Simulation summary

[PBEsol] Ta4NbC5, (100) film, about 9 Å thick ({211} on the underlying cubic axes), with Hf for the outermost Ta: work function Φ = 3.44 eV